DFT results

At the DFT (PBEsol) level, a neutral Sn vacancy (next to 3 Pd and 6 Pt) in PdPtSn in P31m (27-atom cell) shows a density of states N(E) averaged over approximately E$_F$ ± 0.4 eV of 0.459 states/eV per atom.

According to DFT-LDA, AgCu$_4$F$_8$ in C2/m (remark: doubtful: the average over energy may be far from the value at the Fermi level itself, and can even change the other way) has a density of states N(E) averaged over approximately E$_F$ ± 0.4 eV of 0.526 states/eV per atom and a spin polarization ratio near the Fermi energy of -84.29 %.

According to r2SCAN+SOC, the point defect Pb$_{\mathrm{Al}}$ (11-fold site) in δ-Pd$_2$Al$_3$ (1-in-27 replacement) has a density of states N(E) averaged over approximately E$_F$ ± 0.4 eV of 0.226 states/eV per atom.

At the DFT (PBEsol) level, U$_3$Fe$_2$Si$_7$ in P2/m shows a density of states N(E) averaged over approximately E$_F$ ± 0.4 eV of 1.505 states/eV per atom, a spin polarization ratio near the Fermi energy of 40.38 % and a largest atomic spin magnetic moment of 1.472 Bohr magnetons.

According to HSE06 hybrid DFT, ZrPtSe2Te2 in P3m1 has a density of states N(E) averaged over approximately E$_F$ ± 0.4 eV of 0.246 states/eV per atom.

At the PBEsol+D3(BJ) level, the point defect V$_{\mathrm{Se}}^{0}$ (site 2 of 2) in Cu$_2$HgSnSe$_3$Te in Cm (32-atom supercell) shows a density of states N(E) averaged over approximately E$_F$ ± 0.4 eV of 0.175 states/eV per atom.

According to DFT (PBEsol), the point defect Br$_{\mathrm{S}}$ (3-fold site) in Chevrel-phase SrMo$_6$S$_8$ (1-in-16 replacement) has a density of states N(E) averaged over approximately E$_F$ ± 0.4 eV of 0.497 states/eV per atom.

According to HSE06 hybrid DFT, the point defect Hf$_{\mathrm{Pd}}$ in CsCl-type PdAl (1-in-16 replacement) has a density of states N(E) averaged over approximately E$_F$ ± 0.4 eV of 0.338 states/eV per atom.